1. TaRhCuGa (space group F-43m), (110) surface, 4.3 Å film: PBEsol work function 4.54 eV